Computed values

Compound  Space group  System  Method  Volume [Å3/atom]
orthorhombic Ta2Ir5Co  Amm2, no. 38  under biaxial strain of -0.5% in the (001) plane  PET-OMat-S (machine-learned potential)  14.6